low-density a-InGaZnO4 model with ρ = 5.24 g·cm⁻³, O atom (bonded to 2 In and 1 Zn; 3.29 Å from the defect) at interstitial H (charge -1; as a hydroxyl; nearest metals Zn at 2.5 Å, In at 2.5 Å, In at 2.6 Å, Zn at 2.6 Å and In at 3.6 Å) | LAK on r2SCAN geometries (remark: such values missed their lab check; a learned potential made the glass; metals trap two of the electrons, and in HSE06 such forms are almost never as stable as charge +1; includes a lasting rearrangement of the glass) | oxygen-17 quadrupolar coupling C_Q: 4.79 MHz